First-principles data

[r2SCAN meta-GGA] LiAl (lithium aluminide) in Fd-3m, Cᵢ-V_Li complex (remark: only metastable, as the same atoms are lower as a pair; another form has nearly the same energy): point-defect relaxation volume from a 256-site supercell calculation = 5.4 Å3, distance from the point-defect atom to the closest aluminum atom = 1.92 Å, C defect to vacant-site-center distance = 1.64 Å
[r2SCAN+rVV10] ZrO₂ (amorphous), reaction Zr-O + H2S → Zr-SH + H-O of one molecule with one Zr-O bond, product, from one representative scissile bond (2.13 Å) with the attacked Zr centre bound to 7 O and the leaving-group O bound to 3 Zr at 123° and 127° to the scissile bond (remark: a learned potential made the glass; other bonds change too; the molecule splits at another bond first; the attacked bond doesn't fully break): interatomic distance from the attacked Zr center to the leaving-group O = 2.20 Å, interatomic distance from the attacked Zr center to the S of the reacting molecule = 2.84 Å, distance between the S of the molecule and the transferred H = 3.39 Å, distance d(O–H) between the leaving and transferred atoms = 1.01 Å
[PBEsol ΔSCF on HSE06 geometries] a-HfO₂ on a-InGaZnO₄, O atom (bonded to 3 Hf at 1.99 to 2.04 Å; 5.8 Å into the amorphous HfO2 from the interface) in a stack (remark: atoms' shifts narrowly missed their lab check; one small model of the interface): O 1s core-electron binding energy shift (ΔCEBE), with the a-HfO₂ interior average set to zero = 0.18 eV, O 1s binding-energy shift in the initial-state approximation, referenced to the mean line inside the amorphous HfO₂ layer = 0.03 eV, final-state contribution to the O 1s core-level shift relative to the mean line inside the amorphous HfO₂ = 0.15 eV
[r2SCAN+rVV10] Li-P co-doped h-BN-like GaN (4.17% Li, 4.17% P of cation sites), constrained to be planar, stress-free, Ga₄₄Li₂P₂N₄₈ SQS supercell, one configuration: mean Bader charge on Ga atoms = 1.70 e, mean Bader charge on Li atoms = 0.87 e, mean Bader charge on P atoms = 3.32 e, mean Bader charge on N atoms = -1.73 e
[harmonic transition-state theory on r2SCAN+rVV10//rev-vdW-DF2] the reaction ZrF4* + H* → ZrF3* + HF* on Al-terminated D023-ZrAl3(110) (remark: the same calculation in rev-vdW-DF2 missed its lab check on barriers): common logarithm of the rate constant of the back reaction in s⁻¹ per site, at 300 °C and unit coverages = 8.3
[r2SCAN meta-GGA] a-In–Ga–Zn–O with cation ratio In:Ga:Zn = 4:2:3, O atom (bonded to 1 In, 1 Ga and 1 Zn; 3.18 Å from the defect) at an O vacancy (charge 0; the missing O was bonded to 1 In, 1 Ga and 1 Zn; nearest metals Ga at 1.7 Å, Zn at 1.9 Å, In at 2.4 Å, Zn at 3.0 Å and Zn at 3.5 Å) (remark: such values missed their lab check; a learned potential made the glass): C_Q(¹⁷O) = 4.86 MHz, asymmetry parameter η of the electric field gradient tensor = 0.56
[r2SCAN on HSE06 geometries] diamond (carbon), Be_C-N_C complex, charge 0, spin 1/2, about Cs symmetry, nucleus: C with 4 C at 1.53 to 1.55 Å, 2.41 Å from the atom with the most spin (remark: in a test radical the isotropic part was over 25% off the all-electron value): ¹³C Fermi contact term a = 18.9 MHz, dipolar part of the ¹³C hyperfine interaction, (A∥ − A_iso)/2 = 4.78 MHz
[r2SCAN meta-GGA] a-In–Ga–Zn–O with cation ratio In:Ga:Zn = 5:1:6, O atom (bonded to 1 In and 3 Zn; 2.89 Å from the defect) at an O vacancy holding one H (charge +1; as H on metal; the missing O was bonded to 2 In and 2 Zn; nearest metals Zn at 1.7 Å, In at 2.0 Å, In at 2.6 Å, Zn at 2.8 Å and Zn at 3.0 Å) (remark: not checked against measurements; a learned potential made the glass; without the cell's charged background, about 0.2 eV higher per unit of positive charge; with the core hole its sign may differ): O 1s binding energy shift in the initial-state approximation, relative to the O mean in the pristine film = -0.07 eV, initial-state contribution to the O 1s binding energy shift, referenced to the same atom with no defect present = 0.01 eV
[r2SCAN+rVV10//rev-vdW-DF2] reaction Ru(chd)(CO)3(g) + 2 O2(g) → Ru(s) + C6H6(g) + 3 CO2(g) + H2O(g), chd: 1,3-cyclohexadiene (remark: this method missed its lab check, putting depositions too far uphill): ZPE-uncorrected reaction energy (electronic energies only) = -9.28 eV, ΔG_rxn (200 °C, each gas at 1 bar) = -10.35 eV, ΔG_rxn (300 °C, each gas at 1 bar) = -10.57 eV, ΔG_rxn (400 °C, each gas at 1 bar) = -10.80 eV
[harmonic transition-state theory on r2SCAN+rVV10//rev-vdW-DF2] fragmentation of surface-bound Mo(NH₃)(PF₃)₂ into surface-bound Mo(PF₃)₂ and NH₃ on the (001) face of beta-Mo₂N terminated by molybdenum and nitrogen (remark: the same calculation in rev-vdW-DF2 missed its lab check on barriers; the program warned about an electronic state): common logarithm of the rate constant of the back reaction in s⁻¹ per site, at 300 °C and unit coverages = 5.1
[DD-PBE0 on HSE06 geometries] diamond cubic silicon, S_Si-Se_Si complex, charge +1, spin 1/2, about C3v symmetry, nucleus: S with 3 Si at 2.29 Å, part of the defect, 2.29 Å from the atom with the most spin (remark: probably depends on the cell's size; sensitive to the k-mesh; the isotropic part lacks core polarization): A_iso(³³S) = 111 MHz, uniaxial hyperfine constant (A∥ − a)/2 of sulfur-33 = 0.75 MHz
[RPBE on r2SCAN geometries] B on Ta's site in amorphous Ni50Ta50, mean over sites (remark: not checked against measurements; a learned potential made the glass; some hops differ from the host atom's; only 1 site gave a value; sites were chosen for an easy hop of the host's atom): binding energy with an adjacent tantalum vacancy, positive when binding is favorable = -0.24 eV